ωB97X-D3(BJ) run on the product complex of the gas-phase abstraction Ni(tmeda)Cl2 + F → Ni(CH3N(CH3)CH2CHN(CH3)CH3)Cl2 + HF, doublet; tmeda: tetramethylethylenediamine (remark: spin-contaminated) finished: C–H distance (bond broken in the reaction) = 3.14 Å, MBO(C–H) for the bond broken during the reaction = 0.00, r(F–H) for the bond made in the reaction = 0.96 Å, F-H Mayer bond order (bond formed by the reaction) = 0.84
ωB97X-D3(BJ) run on entrance-channel complex of the gas-phase Ti(CH3)Cl3 + OH → Ti(CH2)Cl3 + H2O abstraction, spin-1/2 state finished: C–H distance (bond broken in the reaction) = 1.10 Å, MBO(C–H) for the bond broken during the reaction = 0.92, r(O–H) for the bond made in the reaction = 2.92 Å, O-H Mayer bond order (bond formed by the reaction) = 0.00